LDA run on BaMgS2O8 (R-3), Nb at the S position, sublattice concentration 1/8 finished: net spin magnetic moment per cell = 1 μB, largest local magnetic moment (spin contribution) = 0.166 μB